At the a search for surface states (r²SCAN) level, Y3SbO7 [Cmcm] shows a calculated intrusion of empty surface bands into the bulk gap of 0.76 eV, a calculated intrusion of filled surface bands into the bulk gap of 0.19 eV and a calculated part of the energy gap E_g taken up by surface states of 0.95 eV.
At the r2SCAN meta-GGA level, La4N3F(010) surface [Cmmm] shows a surface energy γ of 0.75 J/m².
At the r2SCAN meta-GGA level, Pt2Ge5 [C2/c] shows a compression modulus of 123 GPa.
According to r2SCAN meta-GGA, YZn3P3 [P63/mmc] has a calculated density of 4.64 g cm⁻³, a ΔE vs. competing phases of -17 meV/atom and a cohesive energy of 3.42 eV/atom.
At the r²SCAN+rVV10 level, KFeP(001) surface [P4/nmm] shows a surface energy γ of 0.16 J/m².
At the r2SCAN meta-GGA level, TiCoPt(101) surface [Cmcm] shows a surface energy γ of 2.14 J/m².
According to r2SCAN meta-GGA, Li7VAs4 [P42/nmc] has a calculated density of 3.10 g cm⁻³, a ΔE vs. competing phases of -20 meV/atom and a cohesive energy of 3.04 eV/atom.
According to HSE06 hybrid DFT, AlSiCN [P3m1] has a calculated band gap of 1.50 eV.
According to TASK, BaGe3SiO9 [P-6c2] has a calculated band gap of 5.09 eV.
According to r²SCAN+rVV10, Ba5In2O2(110) surface [C2/m] has a surface energy γ of 0.51 J/m².
According to HSE06 hybrid DFT, LaPtSbO6 [P312] has a calculated minimum direct band gap of 4.28 eV.
At the r2SCAN meta-GGA level, Ag2TeS [Cmc21] shows a compression modulus of 42 GPa.
According to HSE06 hybrid DFT, nickel disilicide (NiSi2) [Fm-3m] has a calculated band gap of 0.00 eV.
According to r²SCAN+rVV10, Li2TcF6 [P42/mnm] has an E_form of -2.86 eV/atom.
At the r2SCAN meta-GGA level, the (105) surface of Rh5HgGa4 [P4/mmm] shows a vacuum work function of 4.83 eV.
At the RPBE level, GaHf3N2(10-10) surface [P63/mmc] shows a DFT-RPBE adsorption energy E_ads of H of -0.56 eV, a DFT-RPBE adsorption energy E_ads of S of -2.57 eV and a hydrogen adsorption energy minus sulfur adsorption energy calculated with the RPBE functional of 2.00 eV.
According to r²SCAN+rVV10, a neutral Si vacancy in Ba4SiAs4 [P-43n] has a change in total cell magnetization due to one vacancy of 0.00 μB.
At the r²SCANh level, CoB2O4 [C2/c] shows an E_form of -2.27 eV/atom.
According to r2SCAN meta-GGA, La2GdO3 [P-3m1] has an E_form of -3.04 eV/atom.
According to r²SCAN+rVV10, YRu2CP [Cmcm] has a weighted surface energy of the Wulff shape of 2.08 J/m², a percentage area of the main crystallographic form in the equilibrium habit of 56 %, a degree of flatness of the equilibrium particle shape of 1.01, an elongation of the equilibrium morphology of 1.31, a Wadell sphericity of the Wulff polyhedron of 0.92 and a formation energy of a 5-nanometer particle of -0.545 eV/atom.
At the r2SCAN meta-GGA level, BaAgHg [P-6m2] shows a calculated band gap of 0.00 eV.
At the r²SCAN+rVV10 level, MgHg4Te5 [I-4] shows a compression modulus of 42 GPa.
According to the study of a defect (r²SCAN+rVV10, against HSE06's band edges, with one trapped carrier's self-interaction removed), Zr on Nb's site in Rb2AgNbS4 [Fddd] has a mid-gap defect formation energy in the most favourable chemical-potential limit of 0.66 eV.
At the r²SCAN+U level, the (001) surface of iron orthogermanate (Fe2GeO4) [Fd-3m] shows an adsorption energy for H2O bound to a cationic metal or metalloid centre of -0.68 eV, an adsorption energy for NH3 bound to a cationic metal or metalloid centre of -0.81 eV and an adsorption energy difference (H2O minus NH3) at a metal or metalloid cation site of 0.13 eV.